At the r2SCAN+rVV10 level, a free-standing (111) slab of monoclinic (P21/c) ZrO$_{2}$ with 5 cation layers (with 1 × (O replaced by 2 Cl) on each face per 49 Å² cell) (remark: not checked against measurements) shows a cation sublattice layer spacing L1–L2 (L1 at the face with the higher vacuum level E$_{vac}$) of 2.841 Å, a cation sublattice layer spacing L2–L3 (L1 at the face with the higher vacuum level E$_{vac}$) of 2.849 Å, a cation sublattice layer spacing L3–L4 (L1 at the face with the higher vacuum level E$_{vac}$) of 2.840 Å and a cation sublattice layer spacing L4–L5 (L1 at the face with the higher vacuum level E$_{vac}$) of 2.837 Å.

According to rev-vdW-DF2, the reaction TiF4* + Si* → TiF3* + SiF* on Si-terminated C49-TiSi2(021) (axes a < c < b) (remark: this method puts whole depositions too far uphill; the surface itself rearranges) has a reaction energy with each species adsorbed separately of -1.16 eV.